Computed values

Task: estimate the r2SCAN result for the (110) surface of TaCoCuAl (space group F-43m) (8.4 Å film).
Answer: γ_surf 2.3 J/m2